DFT results

We ran N12 on LiLuS2 (I41/amd) and found that its hole effective mass (harmonic mean over directions) is 0.584 m0. When Ba2SrCaO4 (P4/mmm) is calculated with HSE12 (remark: doubtful), the hole effective mass (harmonic mean over directions) is 0.815 m0.